When TaNbO4 in Cmmm is calculated with HSE06, the theoretical band gap in the presence of spin-orbit coupling is 0.00 eV.
When ThCoSiC in P4/nmm is calculated with r2SCAN, the theoretical band gap in the presence of spin-orbit coupling is 0.00 eV.
We ran r2SCAN on In2AuPtLa in No. 129 and found that its theoretical band gap in the presence of spin-orbit coupling is 0.00 eV.
When CuPdHf6 in No. 139 is calculated with r2SCAN, the theoretical band gap in the presence of spin-orbit coupling is 0.00 eV.
When SnSc3N in No. 65 is calculated with r2SCAN, the theoretical band gap in the presence of spin-orbit coupling is 0.00 eV.
We ran r2SCAN on Ti5BSb3 in No. 193 and found that its theoretical band gap in the presence of spin-orbit coupling is 0.00 eV.
When Np2CoCaN4 in No. 63 is calculated with r2SCAN, the theoretical band gap in the presence of spin-orbit coupling is 0.00 eV.
We ran r2SCAN on Au5Mg6As in No. 71 and found that its theoretical band gap in the presence of spin-orbit coupling is 0.00 eV.
We ran r2SCAN on HfTi3Sn2C2 in P3m1 and found that its theoretical band gap in the presence of spin-orbit coupling is 0.00 eV.
When Pt5Pd2Sc in No. 139 is calculated with r2SCAN, the theoretical band gap in the presence of spin-orbit coupling is 0.00 eV.
We ran r2SCAN on Pt3P2 in No. 15 and found that its theoretical band gap in the presence of spin-orbit coupling is 0.00 eV.
We ran HSE06 on ZrSn in Pnma and found that its theoretical band gap in the presence of spin-orbit coupling is 0.00 eV.
We ran r2SCAN on WV6Ti in No. 38 and found that its theoretical band gap in the presence of spin-orbit coupling is 0.00 eV.
We ran r2SCAN on Sn4In9S17 in No. 55 and found that its theoretical band gap in the presence of spin-orbit coupling is 0.00 eV.
When Ti4C3Sb in No. 194 is calculated with r2SCAN, the theoretical band gap in the presence of spin-orbit coupling is 0.00 eV.
When Al5CuIrSr in No. 44 is calculated with r2SCAN, the theoretical band gap in the presence of spin-orbit coupling is 0.00 eV.
When Hf2Ni2Sn in Cmmm is calculated with r2SCAN, the theoretical band gap in the presence of spin-orbit coupling is 0.00 eV.
We ran r2SCAN on InPt4Sc3 in No. 166 and found that its theoretical band gap in the presence of spin-orbit coupling is 0.00 eV.
We ran HSE06 on tungsten mononitride (WN) in No. 62 and found that its theoretical band gap in the presence of spin-orbit coupling is 0.00 eV.
We ran r2SCAN on AuScY2O in No. 123 and found that its theoretical band gap in the presence of spin-orbit coupling is 0.00 eV.
We ran r2SCAN on SnAg2Sc8 in No. 12 and found that its theoretical band gap in the presence of spin-orbit coupling is 0.00 eV.
We ran HSE06 on AgPaSbN in No. 129 and found that its theoretical band gap in the presence of spin-orbit coupling is 0.00 eV.
When InNi3Te2 in No. 139 is calculated with r2SCAN, the theoretical band gap in the presence of spin-orbit coupling is 0.00 eV.
We ran r2SCAN on Hg3Ca5 in No. 140 and found that its theoretical band gap in the presence of spin-orbit coupling is 0.00 eV.